Calculations on ZrTeSe4 [C2/m, No. 12] with evGW0@r2SCAN yield a calculated bandgap energy of 1.07 eV.
Calculations on Co2Al3Ni3 [Pm, No. 6] with GGA-PBEsol yield a calculated bandgap energy of 0.00 eV.
Calculations on aluminate sodalite Sr4Al6O12S with DD-RSH-CAM yield a calculated bandgap energy of 6.13 eV.
Calculations on Cu4PtNi [Pm, No. 6] with HSE yield a calculated bandgap energy of 0.00 eV.
With optPBE-vdW, we obtain for NaBiSTe [R3m, No. 160] a calculated bandgap energy of 1.42 eV.
Calculations on Cs2LiYI6 [Fm-3m] with B1WC yield a calculated bandgap energy of 3.99 eV.
With DD-RSH-CAM, we obtain for wolframite InTaO4 [P2/c] a calculated bandgap energy of 6.27 eV.
Calculations on TiRhCoTl [I-4m2] with PBEsol+DMFT yield a calculated bandgap energy of 0.00 eV.
With BLYP, we obtain for InGaNAs [Pmm2, No. 25] a calculated bandgap energy of 0.00 eV.
Calculations on Au6In5Bi [R32, No. 155] (+1.5% uniaxial strain along [1-100]) with r²SCAN yield a calculated bandgap energy of 0.00 eV.
Calculations on Cd3HgZnS5 [R3m] with DFT-LDA yield a calculated bandgap energy of 0.51 eV.
With HSE, we obtain for LaY5As6 [C2/m, No. 12] a calculated bandgap energy of 0.00 eV.